Computed values

rearranged form of amorphous SiO2 with F, one impact of a neutral 35 eV Ar atom, incident along the normal, on a line that passes 0.56 Å from F 1.4 Å below the top and 0.92 Å from Si 2.3 Å below the top, slab at 0 K, at the moment of the greatest force on the projectile; RPBE on r²SCAN geometries (remark: not checked against measurements; one trajectory, not a mean; a learned potential made the glass); potential energy U, with U = 0 for the slab at rest and the projectile infinitely far away: 11.92 eV
gaseous TeCl(NH2), name: amidochlorotellurium; PBE0-D3(BJ)//ωB97X-D3(BJ) (remark: not checked against measurements); vertical ionization energy: 8.51 eV; adiabatic ionisation potential (AIP): 8.28 eV; vertical electron affinity (VEA): 0.19 eV; EA_adiab: 1.50 eV; VDE of the anion: 2.95 eV
InGaZnO$_{4}$ [P2/m], ($\mathrm{Li_{Zn}}$ + $\mathrm{V_{O}}$) complex, Ga and Zn ordered in rows, charge -1, on the O site with 1 Zn at 1.98 Å and 3 In at 2.15 to 2.17 Å, atom: In with 5 O at 2.22 to 2.27 Å, 2.0 Å from the defect; r²SCAN (remark: the vacancy's electrons may be shared out unevenly); In Bader charge q (ground state): 1.47 e; Bader charge difference Δq of In (defective minus pristine crystal): -0.47 e
Cu(111) (clean surface), HfCl4 adsorbed on a full inhibitor layer of pivalic acid (bound by tBuCOOH → C5H9O2* + ½ H2; 3.4 per nm²), less one molecule per cell,, cell footprint 1.48 nm²; rev-vdW-DF2//r²SCAN+rVV10 (remark: not checked against measurements; the inhibitors move aside, over an unknown barrier); non-dissociative adsorption energy (negative if bound): -1.80 eV
AlCl3 on β-Si3N4(0001) (6.0 Cl/nm², 6.0 NH/nm²), associative (non-dissociative) adsorption at 0.67 nm⁻²; r²SCAN+rVV10 (remark: not checked against measurements; counts from the monomer, though the vapour can be largely dimers); E$_{ads}$ (negative for stable adsorption): -0.49 eV
NH$_{2}$/H-terminated AlN(10-10) (one NH$_{2}$ on each top-layer Al, one H on each top-layer N), surface N atom (bonded to 3 H and Al; donating an H bond to N, donating an H bond to S; 0.1 Å above the adsorbate-free surface's top heavy atom) beside reacted H2S (split into SH (with no bond to the surface) and H (on N)), adsorption density 1.08 nm⁻²; PBEsol ΔSCF on r²SCAN+rVV10 geometries (remark: its lab check passed, but had no case like this; other products may be lower); binding energy E$_{b}$ of the nitrogen 1s level with respect to the vacuum level of the surface without adsorbates (calibrated to one measured line): 403.70 eV; N 1s binding energy shift relative to the substrate peak: 2.76 eV
CoCl$_{2}$(10-14), reaction CoI2* → Co vacancy + CoI2(g) at a top Co atom (originally bonded to 5 Cl), simulation cell with a 1.49 nm² cross-section parallel to the surface; r²SCAN+rVV10 (remark: not checked against measurements); desorption energy of the volatile etch product: 2.73 eV
bixbyite In$_{2}$O$_{3}$ [Ia-3], ($\mathrm{C_{O}}$ + $\mathrm{H_{i}}$) complex, charge +1, C1 symmetry, local vibrational mode: the 3rd highest of 6, a bend or wag of H across its bond to C; HSE06 at r²SCAN's lattice; harmonic vibrational frequency: 937 cm-1
CCHC(C)CHC adsorbed on the Ru(10-11) surface; r²SCAN+rVV10//rev-vdW-DF2 (remark: the same calculation in rev-vdW-DF2 missed its lab check); E$_{form}$ using CH$_{4}$ gas and H$_{2}$ gas as references: 5.83 eV
gaseous WH2F2, name: difluorodihydridotungsten; B2GP-PLYP-D3(BJ)//ωB97X-D3(BJ) (remark: the singlet is spin-contaminated, so the true gap may differ much; a ground state's spin is unsure); triplet-to-singlet electronic energy change: 0.02 eV
amorphous In-Ga-Zn oxide (In:Ga:Zn = 4:2:3), O atom (bonded to 1 In and 3 Zn; 2.95 Å from the defect) at interstitial H (charge +1; as a hydroxyl; nearest metals Zn at 2.3 Å, Zn at 2.6 Å, Zn at 2.7 Å, In at 2.8 Å and In at 2.8 Å); r²SCAN (remark: not checked against measurements; a learned potential made the glass; without the cell's charged background, about 0.2 eV higher per unit of positive charge; with the core hole its sign may differ); O 1s binding energy shift in the initial-state approximation, relative to the O mean in the pristine film: 0.27 eV; O 1s binding energy shift in the initial-state approximation, relative to the same atom without the defect: 0.04 eV
Si [P6$_{3}$/mmc], substitutional Sb on the Si site at the I3 (T2) (0001) stacking fault, q = +1; r²SCAN (VASP); net atomic charge of Sb from Bader analysis, site nearest the fault plane: -0.4 e; d$_{min}$(Sb–Si) at the site closest to the fault plane: 2.553 Å; off-site shift Δr(Sb) at the site closest to the fault: 0.01 Å; Bader charge on Sb in the bulk-like region far from the fault: -0.4 e; smallest antimony–silicon separation well away from the fault: 2.555 Å; off-center displacement of Sb far from the fault: 0.01 Å
bare Mo(110) slab, surface Mo atom (bonded to H and 10 Mo, and to Al of the adsorbate; 0.1 Å above the adsorbate-free surface's top heavy atom) beside reacted AlHMe2 (split into CH3Al (on Mo), H (on Mo) and CH3 (on Mo)), adsorption density 0.89 nm⁻²; r²SCAN on r²SCAN+rVV10 geometries (remark: other products may be lower); ground-state QTAIM charge of Mo: 0.12 e; atoms-in-molecules (AIM) charge on Mo with the core vacancy present and its charge counted: -0.35 e
In-Ga-Zn oxide (amorphous, 5:1:6 metal atomic ratio), O atom (bonded to 3 In and 1 Zn; 2.63 Å from the defect) at interstitial H (charge -1; as H on metal; nearest metals In at 1.8 Å, Zn at 2.2 Å, Zn at 2.5 Å, Zn at 3.2 Å and In at 3.3 Å); HSE06 on r²SCAN geometries (remark: such values missed their lab check; a learned potential made the glass; usually not the lowest form at this charge); electric quadrupole coupling constant C_Q of the O-17 nucleus: -2.52 MHz
Ti(CH3CH(CH3)O)4(NH) adsorbed on N/Ti-terminated TiN(100); rev-vdW-DF2; q$_{Bader}$(ads): -1.38 e; work function shift on adsorption at 1 adsorbate per 1.34 nm²: -0.25 eV; highest-frequency harmonic mode of the adsorbate: 3413 cm-1
adsorbate-free Ir(111) surface, ordered monolayer of the phosphonic acid C8H19O3P (R-PO(OH)2 → RPO3H* + ½ H2, R = octyl), 5.24 × 10¹⁴ molecules/cm², 1 per cell; optB88-vdW on rev-vdW-DF2 geometries (remark: this kind of calculation missed its lab check; such changes were mostly too negative; noisy by about 0.05 eV); coating-induced work function change: -2.70 eV